Computed values

We ran DFT (r2SCAN) on LaAuSn [P63mc] and found that its energy release (−ΔE) on reactive uptake of N<sub>2</sub> is 1.34 eV per molecule and its N<sub>2</sub> uptake by weight in the first reaction step is 1.5 %.